Simulation summary

Os grown pseudomorphically on Ti(0001)
functional: r²SCAN+rVV10
remark: this method missed its lab check on wetting; the slab's magnetism may be an artefact; includes a change of the substrate itself
formation energy per atom of monolayer 1 relative to the unstrained bulk metal (negative = wetting): 0.05 eV
per-atom energy of added monolayer 2 with the unstrained bulk metal as zero: 1.08 eV
first-monolayer wetting energy per unit area relative to the bulk metal (negative = wetting): 0.11 J/m2
energy released per atom on forming the first monolayer from free gas-phase atoms (positive if exothermic): 8.51 eV
E_buried − E_overlayer per film atom, for the first monolayer under the top substrate layer: -0.42 eV

pseudomorphic Ni overlayer on bare TiN(111)-Ti
functional: DFT-PBEsol
remark: the same calculation in r2SCAN+rVV10 missed its lab check on wetting; the slab's magnetism may be an artefact
formation energy per atom of monolayer 1 relative to the unstrained bulk metal (negative = wetting): -0.12 eV
per-atom energy of added monolayer 2 with the unstrained bulk metal as zero: 0.91 eV
per-atom energy of added monolayer 3 with the unstrained bulk metal as zero: 0.48 eV
first-monolayer wetting energy per unit area relative to the bulk metal (negative = wetting): -0.25 J/m2
energy released per atom on forming the first monolayer from free gas-phase atoms (positive if exothermic): 5.58 eV

Fe grown pseudomorphically on W(110)
functional: DFT-PBEsol
remark: the same calculation in r2SCAN+rVV10 missed its lab check on wetting
formation energy per atom of monolayer 1 relative to the unstrained bulk metal (negative = wetting): -0.07 eV
per-atom energy of added monolayer 2 with the unstrained bulk metal as zero: 0.12 eV
per-atom energy of added monolayer 3 with the unstrained bulk metal as zero: 0.31 eV
first-monolayer wetting energy per unit area relative to the bulk metal (negative = wetting): -0.16 J/m2
energy released per atom on forming the first monolayer from free gas-phase atoms (positive if exothermic): 5.73 eV
E_buried − E_overlayer per film atom, for the first monolayer under the top substrate layer: 0.52 eV

Ag grown pseudomorphically on Pt(110)
functional: DFT-PBEsol
remark: the same calculation in r2SCAN+rVV10 missed its lab check on wetting
formation energy per atom of monolayer 1 relative to the unstrained bulk metal (negative = wetting): -0.61 eV
per-atom energy of added monolayer 2 with the unstrained bulk metal as zero: -0.03 eV
per-atom energy of added monolayer 3 with the unstrained bulk metal as zero: -0.04 eV
first-monolayer wetting energy per unit area relative to the bulk metal (negative = wetting): -0.89 J/m2
energy released per atom on forming the first monolayer from free gas-phase atoms (positive if exothermic): 3.69 eV
E_buried − E_overlayer per film atom, for the first monolayer under the top substrate layer: 0.76 eV

V grown pseudomorphically on Pt(110)
functional: r²SCAN+rVV10
remark: this method missed its lab check on wetting; the slab's magnetism may be an artefact
formation energy per atom of monolayer 1 relative to the unstrained bulk metal (negative = wetting): -1.18 eV
per-atom energy of added monolayer 2 with the unstrained bulk metal as zero: 0.44 eV
per-atom energy of added monolayer 3 with the unstrained bulk metal as zero: -0.23 eV
first-monolayer wetting energy per unit area relative to the bulk metal (negative = wetting): -1.74 J/m2
energy released per atom on forming the first monolayer from free gas-phase atoms (positive if exothermic): 6.09 eV
E_buried − E_overlayer per film atom, for the first monolayer under the top substrate layer: -0.42 eV

pseudomorphic W on Mg(0001)
functional: RPBE
remark: the same calculation in r2SCAN+rVV10 missed its lab check on wetting
formation energy per atom of monolayer 1 relative to the unstrained bulk metal (negative = wetting): 3.01 eV
per-atom energy of added monolayer 2 with the unstrained bulk metal as zero: -0.60 eV
per-atom energy of added monolayer 3 with the unstrained bulk metal as zero: 1.17 eV
first-monolayer wetting energy per unit area relative to the bulk metal (negative = wetting): 5.33 J/m2
energy released per atom on forming the first monolayer from free gas-phase atoms (positive if exothermic): 4.65 eV
E_buried − E_overlayer per film atom, for the first monolayer under the top substrate layer: -1.01 eV

Ta grown pseudomorphically on Fe(100)
functional: RPBE
remark: the same calculation in r2SCAN+rVV10 missed its lab check on wetting
formation energy per atom of monolayer 1 relative to the unstrained bulk metal (negative = wetting): 0.19 eV
per-atom energy of added monolayer 2 with the unstrained bulk metal as zero: 0.09 eV
per-atom energy of added monolayer 3 with the unstrained bulk metal as zero: 0.17 eV
first-monolayer wetting energy per unit area relative to the bulk metal (negative = wetting): 0.38 J/m2
energy released per atom on forming the first monolayer from free gas-phase atoms (positive if exothermic): 7.28 eV
E_buried − E_overlayer per film atom, for the first monolayer under the top substrate layer: -0.08 eV

pseudomorphic Os film on the bare cubic TaN(100) surface
functional: r²SCAN+rVV10
remark: this method missed its lab check on wetting; depends on the slab's thickness, as the crystal is unstable; includes a change of the substrate itself; a soft, vacancy-free slab, unlike the real crystal; the slab's layers can slide, which moves energies by 0.2 eV
formation energy per atom of monolayer 1 relative to the unstrained bulk metal (negative = wetting): 1.64 eV
first-monolayer wetting energy per unit area relative to the bulk metal (negative = wetting): 2.73 J/m2
energy released per atom on forming the first monolayer from free gas-phase atoms (positive if exothermic): 6.92 eV

pseudomorphic Fe on Mo(100)
functional: rev-vdW-DF2
remark: the same calculation in r2SCAN+rVV10 missed its lab check on wetting
formation energy per atom of monolayer 1 relative to the unstrained bulk metal (negative = wetting): -0.17 eV
per-atom energy of added monolayer 2 with the unstrained bulk metal as zero: 0.08 eV
per-atom energy of added monolayer 3 with the unstrained bulk metal as zero: 0.13 eV
first-monolayer wetting energy per unit area relative to the bulk metal (negative = wetting): -0.27 J/m2
energy released per atom on forming the first monolayer from free gas-phase atoms (positive if exothermic): 5.20 eV
E_buried − E_overlayer per film atom, for the first monolayer under the top substrate layer: 0.49 eV

pseudomorphic W on Os(0001)
functional: RPBE
remark: the same calculation in r2SCAN+rVV10 missed its lab check on wetting
formation energy per atom of monolayer 1 relative to the unstrained bulk metal (negative = wetting): 0.24 eV
per-atom energy of added monolayer 2 with the unstrained bulk metal as zero: 0.35 eV
per-atom energy of added monolayer 3 with the unstrained bulk metal as zero: 0.44 eV
first-monolayer wetting energy per unit area relative to the bulk metal (negative = wetting): 0.58 J/m2
energy released per atom on forming the first monolayer from free gas-phase atoms (positive if exothermic): 7.42 eV
E_buried − E_overlayer per film atom, for the first monolayer under the top substrate layer: -0.26 eV

Re grown pseudomorphically on Al(110)
functional: r²SCAN+rVV10
remark: this method missed its lab check on wetting
formation energy per atom of monolayer 1 relative to the unstrained bulk metal (negative = wetting): 1.36 eV
per-atom energy of added monolayer 2 with the unstrained bulk metal as zero: 0.29 eV
per-atom energy of added monolayer 3 with the unstrained bulk metal as zero: -0.17 eV
first-monolayer wetting energy per unit area relative to the bulk metal (negative = wetting): 1.94 J/m2
energy released per atom on forming the first monolayer from free gas-phase atoms (positive if exothermic): 6.60 eV
E_buried − E_overlayer per film atom, for the first monolayer under the top substrate layer: -1.48 eV

Ir grown pseudomorphically on Mo(110)
functional: DFT-PBEsol
remark: the same calculation in r2SCAN+rVV10 missed its lab check on wetting
formation energy per atom of monolayer 1 relative to the unstrained bulk metal (negative = wetting): -0.38 eV
per-atom energy of added monolayer 2 with the unstrained bulk metal as zero: 0.56 eV
per-atom energy of added monolayer 3 with the unstrained bulk metal as zero: 0.28 eV
first-monolayer wetting energy per unit area relative to the bulk metal (negative = wetting): -0.87 J/m2
energy released per atom on forming the first monolayer from free gas-phase atoms (positive if exothermic): 8.75 eV
E_buried − E_overlayer per film atom, for the first monolayer under the top substrate layer: 0.39 eV

pseudomorphic Ir on Zr(0001)
functional: r²SCAN+rVV10
remark: this method missed its lab check on wetting; the slab's magnetism may be an artefact
formation energy per atom of monolayer 1 relative to the unstrained bulk metal (negative = wetting): -0.18 eV
per-atom energy of added monolayer 2 with the unstrained bulk metal as zero: 1.94 eV
per-atom energy of added monolayer 3 with the unstrained bulk metal as zero: 0.70 eV
first-monolayer wetting energy per unit area relative to the bulk metal (negative = wetting): -0.31 J/m2
energy released per atom on forming the first monolayer from free gas-phase atoms (positive if exothermic): 7.75 eV
E_buried − E_overlayer per film atom, for the first monolayer under the top substrate layer: -0.64 eV

V grown pseudomorphically on the clean TaC(100) surface
functional: rev-vdW-DF2
remark: the same calculation in r2SCAN+rVV10 missed its lab check on wetting
formation energy per atom of monolayer 1 relative to the unstrained bulk metal (negative = wetting): 0.89 eV
per-atom energy of added monolayer 2 with the unstrained bulk metal as zero: -0.62 eV
per-atom energy of added monolayer 3 with the unstrained bulk metal as zero: -0.07 eV
first-monolayer wetting energy per unit area relative to the bulk metal (negative = wetting): 1.44 J/m2

Pt grown pseudomorphically on W(100)
functional: r²SCAN+rVV10
remark: this method missed its lab check on wetting; the slab's magnetism may be an artefact
formation energy per atom of monolayer 1 relative to the unstrained bulk metal (negative = wetting): -1.39 eV
per-atom energy of added monolayer 2 with the unstrained bulk metal as zero: -0.17 eV
per-atom energy of added monolayer 3 with the unstrained bulk metal as zero: 0.40 eV
first-monolayer wetting energy per unit area relative to the bulk metal (negative = wetting): -2.23 J/m2
energy released per atom on forming the first monolayer from free gas-phase atoms (positive if exothermic): 7.50 eV
E_buried − E_overlayer per film atom, for the first monolayer under the top substrate layer: 2.09 eV

Ta grown pseudomorphically on Rh(100)
functional: RPBE
remark: the same calculation in r2SCAN+rVV10 missed its lab check on wetting
formation energy per atom of monolayer 1 relative to the unstrained bulk metal (negative = wetting): 0.03 eV
per-atom energy of added monolayer 2 with the unstrained bulk metal as zero: -0.11 eV
per-atom energy of added monolayer 3 with the unstrained bulk metal as zero: 0.26 eV
first-monolayer wetting energy per unit area relative to the bulk metal (negative = wetting): 0.07 J/m2
energy released per atom on forming the first monolayer from free gas-phase atoms (positive if exothermic): 7.44 eV
E_buried − E_overlayer per film atom, for the first monolayer under the top substrate layer: -1.18 eV

pseudomorphic Al on bare TiC(100)
functional: RPBE
remark: the same calculation in r2SCAN+rVV10 missed its lab check on wetting
formation energy per atom of monolayer 1 relative to the unstrained bulk metal (negative = wetting): -0.18 eV
per-atom energy of added monolayer 2 with the unstrained bulk metal as zero: -0.10 eV
per-atom energy of added monolayer 3 with the unstrained bulk metal as zero: 0.27 eV
first-monolayer wetting energy per unit area relative to the bulk metal (negative = wetting): -0.32 J/m2
energy released per atom on forming the first monolayer from free gas-phase atoms (positive if exothermic): 3.34 eV

W grown pseudomorphically on Al(111)
functional: rev-vdW-DF2
remark: the same calculation in r2SCAN+rVV10 missed its lab check on wetting
formation energy per atom of monolayer 1 relative to the unstrained bulk metal (negative = wetting): 1.22 eV
per-atom energy of added monolayer 2 with the unstrained bulk metal as zero: 0.18 eV
per-atom energy of added monolayer 3 with the unstrained bulk metal as zero: 0.40 eV
first-monolayer wetting energy per unit area relative to the bulk metal (negative = wetting): 2.77 J/m2
energy released per atom on forming the first monolayer from free gas-phase atoms (positive if exothermic): 7.51 eV
E_buried − E_overlayer per film atom, for the first monolayer under the top substrate layer: -1.05 eV

Co grown pseudomorphically on Al(110)
functional: r²SCAN+rVV10
remark: this method missed its lab check on wetting; includes a change of the substrate itself; a form with a torn or sheared substrate is lower; the reference is hcp Co, though this method puts fcc lower
formation energy per atom of monolayer 1 relative to the unstrained bulk metal (negative = wetting): 0.34 eV
per-atom energy of added monolayer 2 with the unstrained bulk metal as zero: 0.54 eV
first-monolayer wetting energy per unit area relative to the bulk metal (negative = wetting): 0.48 J/m2

pseudomorphic Al on single-layer WSe2
functional: r²SCAN+rVV10
remark: this method missed its lab check on wetting
formation energy per atom of monolayer 1 relative to the unstrained bulk metal (negative = wetting): 1.38 eV
per-atom energy of added monolayer 2 with the unstrained bulk metal as zero: 0.39 eV
per-atom energy of added monolayer 3 with the unstrained bulk metal as zero: 0.26 eV
first-monolayer wetting energy per unit area relative to the bulk metal (negative = wetting): 2.34 J/m2
energy released per atom on forming the first monolayer from free gas-phase atoms (positive if exothermic): 2.36 eV

pseudomorphic Mo film on the bare cubic TaN(100) surface
functional: r²SCAN+rVV10
remark: this method missed its lab check on wetting; depends on the slab's thickness, as the crystal is unstable; a soft, vacancy-free slab, unlike the real crystal; the slab's layers can slide, which moves energies by 0.2 eV
formation energy per atom of monolayer 1 relative to the unstrained bulk metal (negative = wetting): 1.19 eV
first-monolayer wetting energy per unit area relative to the bulk metal (negative = wetting): 1.99 J/m2
energy released per atom on forming the first monolayer from free gas-phase atoms (positive if exothermic): 4.79 eV

Cu grown pseudomorphically on Ir(100)
functional: DFT-PBEsol
remark: the same calculation in r2SCAN+rVV10 missed its lab check on wetting
formation energy per atom of monolayer 1 relative to the unstrained bulk metal (negative = wetting): -0.53 eV
per-atom energy of added monolayer 2 with the unstrained bulk metal as zero: 0.07 eV
per-atom energy of added monolayer 3 with the unstrained bulk metal as zero: 0.00 eV
first-monolayer wetting energy per unit area relative to the bulk metal (negative = wetting): -1.15 J/m2
energy released per atom on forming the first monolayer from free gas-phase atoms (positive if exothermic): 4.60 eV
E_buried − E_overlayer per film atom, for the first monolayer under the top substrate layer: 1.14 eV

Ag grown pseudomorphically on the clean TaC(100) surface
functional: rev-vdW-DF2
remark: the same calculation in r2SCAN+rVV10 missed its lab check on wetting
formation energy per atom of monolayer 1 relative to the unstrained bulk metal (negative = wetting): 0.39 eV
per-atom energy of added monolayer 2 with the unstrained bulk metal as zero: -0.09 eV
per-atom energy of added monolayer 3 with the unstrained bulk metal as zero: -0.04 eV
first-monolayer wetting energy per unit area relative to the bulk metal (negative = wetting): 0.62 J/m2
energy released per atom on forming the first monolayer from free gas-phase atoms (positive if exothermic): 2.38 eV

pseudomorphic Cu on Ag(110)
functional: r²SCAN+rVV10
remark: this method missed its lab check on wetting
formation energy per atom of monolayer 1 relative to the unstrained bulk metal (negative = wetting): 0.53 eV
first-monolayer wetting energy per unit area relative to the bulk metal (negative = wetting): 0.72 J/m2
energy released per atom on forming the first monolayer from free gas-phase atoms (positive if exothermic): 3.61 eV
E_buried − E_overlayer per film atom, for the first monolayer under the top substrate layer: -0.02 eV

Ag grown pseudomorphically on Al(111)
functional: DFT-PBEsol
remark: the same calculation in r2SCAN+rVV10 missed its lab check on wetting
formation energy per atom of monolayer 1 relative to the unstrained bulk metal (negative = wetting): -0.09 eV
per-atom energy of added monolayer 2 with the unstrained bulk metal as zero: 0.00 eV
per-atom energy of added monolayer 3 with the unstrained bulk metal as zero: 0.02 eV
first-monolayer wetting energy per unit area relative to the bulk metal (negative = wetting): -0.20 J/m2
energy released per atom on forming the first monolayer from free gas-phase atoms (positive if exothermic): 3.17 eV
E_buried − E_overlayer per film atom, for the first monolayer under the top substrate layer: -0.03 eV

Mg grown pseudomorphically on V(100)
functional: rev-vdW-DF2
remark: the same calculation in r2SCAN+rVV10 missed its lab check on wetting
formation energy per atom of monolayer 1 relative to the unstrained bulk metal (negative = wetting): -0.53 eV
per-atom energy of added monolayer 2 with the unstrained bulk metal as zero: 0.08 eV
per-atom energy of added monolayer 3 with the unstrained bulk metal as zero: 0.05 eV
first-monolayer wetting energy per unit area relative to the bulk metal (negative = wetting): -0.95 J/m2
energy released per atom on forming the first monolayer from free gas-phase atoms (positive if exothermic): 1.90 eV
E_buried − E_overlayer per film atom, for the first monolayer under the top substrate layer: 1.94 eV

Pt grown pseudomorphically on Rh(100)
functional: rev-vdW-DF2
remark: the same calculation in r2SCAN+rVV10 missed its lab check on wetting
formation energy per atom of monolayer 1 relative to the unstrained bulk metal (negative = wetting): -0.37 eV
per-atom energy of added monolayer 2 with the unstrained bulk metal as zero: 0.06 eV
per-atom energy of added monolayer 3 with the unstrained bulk metal as zero: 0.07 eV
first-monolayer wetting energy per unit area relative to the bulk metal (negative = wetting): -0.81 J/m2
E_buried − E_overlayer per film atom, for the first monolayer under the top substrate layer: 0.40 eV

Zn grown pseudomorphically on Ag(100)
functional: DFT-PBEsol
remark: the same calculation in r2SCAN+rVV10 missed its lab check on wetting
formation energy per atom of monolayer 1 relative to the unstrained bulk metal (negative = wetting): 0.00 eV
per-atom energy of added monolayer 2 with the unstrained bulk metal as zero: -0.03 eV
per-atom energy of added monolayer 3 with the unstrained bulk metal as zero: 0.04 eV
first-monolayer wetting energy per unit area relative to the bulk metal (negative = wetting): -0.01 J/m2
energy released per atom on forming the first monolayer from free gas-phase atoms (positive if exothermic): 1.59 eV
E_buried − E_overlayer per film atom, for the first monolayer under the top substrate layer: -0.18 eV

pseudomorphic Os overlayer on bare TiN(111)-Ti
functional: rev-vdW-DF2
remark: the same calculation in r2SCAN+rVV10 missed its lab check on wetting; the slab's magnetism may be an artefact
formation energy per atom of monolayer 1 relative to the unstrained bulk metal (negative = wetting): 0.15 eV
per-atom energy of added monolayer 2 with the unstrained bulk metal as zero: 0.84 eV
per-atom energy of added monolayer 3 with the unstrained bulk metal as zero: 0.32 eV
first-monolayer wetting energy per unit area relative to the bulk metal (negative = wetting): 0.30 J/m2
energy released per atom on forming the first monolayer from free gas-phase atoms (positive if exothermic): 8.57 eV

Nb grown pseudomorphically on Ir(100)
functional: RPBE
remark: the same calculation in r2SCAN+rVV10 missed its lab check on wetting
formation energy per atom of monolayer 1 relative to the unstrained bulk metal (negative = wetting): -0.45 eV
per-atom energy of added monolayer 2 with the unstrained bulk metal as zero: -0.12 eV
per-atom energy of added monolayer 3 with the unstrained bulk metal as zero: 0.19 eV
first-monolayer wetting energy per unit area relative to the bulk metal (negative = wetting): -0.96 J/m2
energy released per atom on forming the first monolayer from free gas-phase atoms (positive if exothermic): 6.84 eV
E_buried − E_overlayer per film atom, for the first monolayer under the top substrate layer: -0.82 eV

pseudomorphic Al overlayer on bare WC(0001)-W
functional: rev-vdW-DF2
remark: the same calculation in r2SCAN+rVV10 missed its lab check on wetting
formation energy per atom of monolayer 1 relative to the unstrained bulk metal (negative = wetting): -0.79 eV
per-atom energy of added monolayer 2 with the unstrained bulk metal as zero: -0.28 eV
per-atom energy of added monolayer 3 with the unstrained bulk metal as zero: -0.02 eV
first-monolayer wetting energy per unit area relative to the bulk metal (negative = wetting): -1.73 J/m2
energy released per atom on forming the first monolayer from free gas-phase atoms (positive if exothermic): 4.14 eV

pseudomorphic Ru on Au(100)
functional: r²SCAN+rVV10
remark: this method missed its lab check on wetting
formation energy per atom of monolayer 1 relative to the unstrained bulk metal (negative = wetting): 1.78 eV
per-atom energy of added monolayer 2 with the unstrained bulk metal as zero: -0.18 eV
per-atom energy of added monolayer 3 with the unstrained bulk metal as zero: 0.84 eV
first-monolayer wetting energy per unit area relative to the bulk metal (negative = wetting): 3.40 J/m2
energy released per atom on forming the first monolayer from free gas-phase atoms (positive if exothermic): 4.89 eV
E_buried − E_overlayer per film atom, for the first monolayer under the top substrate layer: -0.74 eV